First-principles data

According to r2SCAN+rVV10 with HSE06 band edges, the Sr2PdO3(001) [Immm]/Y2Si2O7(110) [C2/m] interface has a valence band offset of the film with respect to the substrate of 2.32 eV and a conduction band offset of the film with respect to the substrate of -2.27 eV.